Computed values

ordered SnSe0.75S1.25 (Cm, no. 8), (001)-plane biaxial strain: +1.5% by PET-MAD-S 1.6+D3(BJ) (machine-learned potential) -> atomic volume 24.5 A^3/atom